pentatungsten trisilicide (space group I4/mcm), O at a vacancy of W near W on Si's site, replacing one 8h Si atom; RPBE (remark: not checked against measurements; may not be converged with the cell's size); formation energy relative to that of off-center O on Si's site, at the 8h Si site: -0.53 eV